At the r²SCAN+rVV10 level, the reaction Cl* + H* → HCl(g) (recombinative desorption) at neighbouring atoms of two dimers in one row (Si-Cl and Si-H) on otherwise clean Si(001) 2×1 surface with one P atom in the nearest equivalent outermost-layer site not bonded to the site (2.36 nm² simulation cell) shows a zero-point correction to ΔE_rxn, to the separated products of -0.08 eV.
At the B2GP-PLYP-D3(BJ)//ωB97X-D3(BJ) level, the gas-phase dissociation Ge(CH2Ph)Cl3 → GeCl3 + CH2Ph (remark: not checked against measurements; spin-contaminated) shows a D_0 of 3.05 eV.
According to a collision-limit estimate on CCSD(T)//PBE0-D3(BJ), the gas-phase reaction Ru(C4H6)(CO)3 → Ru(C4H6)(CO)2 + CO (C4H6: butadiene) (remark: not checked against measurements) has an upper bound on log10(k∞/s⁻¹) at 200 °C of 0.4, an upper bound on log10(k∞/s⁻¹) at 300 °C of 3.6 and an upper bound on log10(k∞/s⁻¹) at 400 °C of 5.8.
According to ωB97M-V//ωB97X-D3(BJ), gaseous Fe(C2Me2)(CO)2 (name: (2-butyne)dicarbonyliron) (remark: not checked against measurements; spin-contaminated) has an adiabatic electron affinity (EA_a) of 1.30 eV.